DFT results

Within HSE06 hybrid DFT, monoclinic Sc2Al3B3N8 (space group Pm) (at 8 GPa) is found to have a computed band gap of 3.42 eV.

Within PBEsol0, CaSO4 (space group F-43m) (at 1 GPa) is found to have a computed band gap of 7.56 eV.

Within HSE06@PBE, monoclinic CdGe2SiS5 (space group Cm) is found to have a computed band gap of 0.64 eV.

monoclinic ordered GeS1.25Te0.25Se0.5 (space group Cm) was studied in HSEsol, where its computed band gap equals 0.00 eV.

KNaGeF6 (space group F-43m) (-0.5% biaxial strain in the (001) plane) was studied in GW (G0W0@PBE), where its computed band gap equals 10.38 eV.

Within rSCAN, a sheet of In2TeSe is found to have a computed band gap of 1.48 eV.

orthorhombic Cu3BiP2Cl2 (space group Fmm2) was studied in DFT (PBE), where its computed band gap equals 0.31 eV.

Within HSE06@PBE, Mg4SSeTe2 (space group P4/mmm) is found to have a computed band gap of 1.55 eV.